First-principles data

Compound	Symmetry	System	Theory	F adsorption energy (HSE06+D4) [eV]
MgZrO3	R-3	(0001) surface	the study of adsorption in HSE06+D4 (starting from r²SCAN's structures)	1.943
(0001)-oriented Sc4In2O9 surface	P-3c1	-	the study of adsorption in HSE06+D4 (starting from r²SCAN's structures)	0.945